{"compound": "CrN₂Rb", "space_group": "Fd-3m, No. 227", "method": "PBEsol", "energy of formation [eV per atom]": -0.56}
{"compound": "Mn₄O₈Rb", "space_group": "C2/m, No. 12", "method": "r2SCAN", "energy of formation [eV per atom]": -2.07}
{"compound": "Ag₂LiS₄V", "space_group": "Pmn2₁, No. 31", "method": "r2SCAN", "energy of formation [eV per atom]": -0.75}
{"compound": "Ba6IrAu", "space_group": "C2", "method": "r2SCAN", "energy of formation [eV per atom]": -0.36}
{"compound": "LiNbO₅Ti", "space_group": "I4/m, No. 87", "method": "r2SCAN", "energy of formation [eV per atom]": -2.92}
{"compound": "AgBiP₂Se₆", "space_group": "P312, No. 149", "method": "r2SCAN", "energy of formation [eV per atom]": -0.24}
{"compound": "rock-salt germanium(II) selenide", "method": "r2SCAN+rVV10", "energy of formation [eV per atom]": -0.16, "measured": "GeSe (Pnma): formation enthalpy = -50.3 kJ/mol, or -0.26066 eV/atom (298.15 K)"}
{"compound": "Rb7Na3Er4GeF24", "space_group": "R3", "method": "r2SCAN+rVV10", "energy of formation [eV per atom]": -3.58}
{"compound": "O₃Sr₂Y", "space_group": "Immm, No. 71", "method": "r2SCAN+rVV10", "energy of formation [eV per atom]": -3.04}
{"compound": "tin niobate", "space_group": "Pbcn, No. 60", "method": "r2SCAN", "energy of formation [eV per atom]": -2.52}
{"compound": "B₄Sc₃Zn", "space_group": "Pmmm, No. 47", "method": "r2SCAN", "energy of formation [eV per atom]": -0.75}
{"compound": "Cu₅O₄Rb₃", "space_group": "P-1, No. 2", "method": "r2SCAN", "energy of formation [eV per atom]": -0.90}
{"compound": "As₂Ni₂Sm", "space_group": "I4/mmm, No. 139", "method": "r2SCAN+rVV10", "energy of formation [eV per atom]": -0.89}
{"compound": "CuLuTe₃Zn", "space_group": "R3m, No. 160", "method": "r2SCAN+rVV10", "energy of formation [eV per atom]": -0.81}
{"compound": "FMgMn₅O₇", "space_group": "R3m, No. 160", "method": "r2SCAN+U", "energy of formation [eV per atom]": -2.26}
{"compound": "Nb19Ge5", "space_group": "P-3", "method": "r2SCAN", "energy of formation [eV per atom]": -0.31}